Simulation summary

L12 NbIr3, +1% uniaxial strain along [111] | PET-OMAD-S (machine-learned potential) | energy relative to the unstrained cell: 2.483 meV/atom | uniaxial stress, positive in tension: 5.468 GPa